First-principles data

r²SCAN run on Cu7Si (Fm-3m) finished: B_0 = 167 GPa
r²SCAN run on AcFe2H6 (P6/mmm) finished: rigidity modulus = 59 GPa, Young's modulus = 147 GPa
r²SCAN run on Be17Ta2 (R-3m) finished: magnetic moment per atom = 0.0 Bohr magnetons per atom
r²SCAN run on La3CoSi2 (Pnma), (301) surface finished: electron work function = 2.9 eV
r²SCAN+rVV10 run on Se6Sn5 (C2/m) finished: volume per atom = 27 Å^3/atom
r²SCAN run on Fe4ScSi2 (Pnnm) finished: magnetic moment per atom = 0.0 Bohr magnetons per atom
derived from the RPA on the volume (on r²SCAN's orbitals) run on BrCu6I5 (Cm) finished: density (RPA) = 5.647 g/cm³
HSE06 run on Ag2MgSiTe4 (I-4) finished: calculated E_gap = 1.8 eV
LDA against the same mixture relaxed again run on Al3Cr (I4/mmm), compare: mixture finished: ΔE_LDA vs. competing-phase mixture = -71 meV/atom
r²SCAN+U run on Ba4Mo3O10 (I4/mmm) finished: magnetic moment per atom = 0.0 Bohr magnetons per atom
r²SCAN run on (100) B2CrTa2 surface (P4/mbm), spin polarization neglected finished: surface energy γ = 4.0 J/m2
r²SCAN+rVV10 run on Ni2TaTe3 (P21/m) finished: magnetic moment per atom = 0.0 Bohr magnetons per atom
r²SCAN+rVV10, harmonic run on NaC2H3N4·2H2O (Pnma) finished: lowest zone-centre optical mode frequency calculated with r2SCAN (negative if imaginary) = -99 cm^-1, max. phonon frequency at q = 0 (r2SCAN, without NAC) = 3578 cm^-1, lowest phonon frequency at cell-doubling wave vectors from r2SCAN (negative values denote imaginary modes) = -99 cm^-1, r²SCAN minimum phonon frequency (negative if imaginary, otherwise set to 0) = -99 cm^-1, highest phonon frequency calculated with r2SCAN = 3593 cm^-1
r²SCAN run on SiSr2Zn3 (Imm2) finished: D_calc = 4.54 g/cm³, energy relative to the most stable decomposition products = 40 meV/atom, cohesive energy = 2.45 eV atom⁻¹, density of states at the Fermi energy = 0.68 per eV per atom
PBEsol+DMFT at 600 K with a fixed double counting run on FeGaMn (P63/mmc), double counting: fixed, bands: pbesol, kelvin: 600 finished: proportion of states on the magnetic ions at the poorer edge of the DMFT band gap, defined as 0 if the gap is absent or set by a broad band = 0.00 %, average long-lived magnetic moment of the Mn atoms from DMFT = 3.29 μB
r²SCAN run on (10-10) Ru3Ta surface (P-6m2) finished: surface energy γ = 2.5 J/m2